DFT results

| formula | space group | case | theory | remark | substitution energy [eV] |
|---|---|---|---|---|---|
| tetragonal Ni5GeSi | P4/mmm | substitutional indium on the germanium site, 1 in 4 | r²SCAN+SOC | doubtful: it includes the strain energy of another functional's geometry | 0.88 |
| orthorhombic lead dioxide | Pnma | substitutional ruthenium on the lead site, 1 in 8 | DFT-HSE06 | - | -0.66 |
| FeSi-type PdAl | - | substitutional cadmium on the aluminum site, 1 in 16 | PET-MAD-S 1.6 (machine-learned potential) | - | 1.36 |
| monoclinic intermetallic Sr3In11 | C2/m | substitutional lead on the indium site (10-fold site), 1 in 22 | DFT-PBEsol | - | 0.15 |
| tetragonal V2PtSi2 (vanadium platinum silicide) | P4/mbm | substitutional molybdenum on the vanadium site, 1 in 12 | DFT-PBEsol | - | 0.56 |
| 6H-BaRuO3 | P63/mmc | Sn substituting for Ru (site 2 of 2), 1 in 6 | DFT-r2SCAN | - | -1.31 |
| SrTiVO5 | C2/c | La substituting for Sr, 1 in 4 | DFT-r2SCAN | - | -1.03 |
| tetragonal intermetallic Mg4Ag3Ga | P4/mmm | substitutional cadmium on the silver site (site 2 of 2), 1 in 12 | optB86b-vdW | doubtful: it includes the strain energy of another functional's geometry | 0.32 |
| trigonal ZrPdSi (zirconium palladium silicide) | P31m | substitutional gallium on the silicon site (next to 6 Pd and 3 Zr), 1 in 9 | DFT-r2SCAN | - | 0.49 |
| tetragonal AgIn3As2Te2 | P-4m2 | substitutional gallium on the indium site (next to 2 As and 2 Te), 1 in 12 | PET-OMat-S (machine-learned potential) | - | 0.00 |
| chalcopyrite magnesium germanium arsenide | - | substitutional indium on the germanium site, 1 in 8 | vdW-DF3-opt1 | - | 0.43 |
| Ni2Sn2Sb | P-1 | As substituting for Sb, 1 in 6 | DFT (LDA) | doubtful: it includes the strain energy of another functional's geometry | -0.07 |
| Ti9In3O2 | P-3m1 | Nb substituting for Ti (13-fold site), 1 in 18 | DFT-r2SCAN | - | 0.22 |
| tetragonal intermetallic VIr2Zn | P4/mmm | substitutional gallium on the zinc site, 1 in 8 | DFT-r2SCAN | - | -0.52 |
| triclinic Cs4In2S5 (cesium indium sulfide) | P-1 | substitutional barium on the cesium site (3-fold site), 1 in 16 | MACE-MPA-0 (machine-learned potential) | - | -1.04 |
| tetragonal LaYMn4Si4 (lanthanum yttrium manganese silicide) | P4/mmm | substitutional zinc on the manganese site, 1 in 12 | DFT-r2SCAN | doubtful: the cells may be in different spin or electronic states, so their differences needn't come from the stated change | -0.40 |
| Zr3TiWSi3 | P-6c2 | Hf substituting for Zr, 1 in 12 | DFT-r2SCAN | - | 0.09 |
| trigonal In6PAs2Sb3 | P3m1 | substitutional sulfur on the phosphorus site, 1 in 4 | vdW-DF | doubtful: it includes the strain energy of another functional's geometry | -0.73 |
| orthorhombic intermetallic Y2Rh3PdGa4 | C222 | substitutional lanthanum on the yttrium site, 1 in 6 | DFT-PBEsol | - | 0.02 |
| HgSbTeI | Cm | In substituting for Hg, 1 in 6 | DFT-PBEsol | doubtful | 0.41 |
| hexagonal Nb4ZnAlC2 (niobium zinc aluminum carbide) | P-6m2 | substitutional tantalum on the niobium site (site 1 of 2), 1 in 16 | DFT-PBEsol | - | 0.00 |
| triclinic Si8Ge3Sn5 | P1 | substitutional boron on the silicon site (site 5 of 8), 1 in 16 | r²SCAN+rVV10+SOC | doubtful: it includes the strain energy of another functional's geometry | 0.73 |
| monoclinic Hf3Ta4C7 (hafnium tantalum carbide) | Cm | substitutional boron on the carbon site (site 6 of 7), 1 in 21 | PET-OMat-S (machine-learned potential) | - | 0.58 |
| orthorhombic Y2Pt3NiGe4 (yttrium platinum nickel germanide) | C222 | substitutional gallium on the germanium site (site 2 of 3), 1 in 12 | MACE-MPA-0 (machine-learned potential) | - | -0.40 |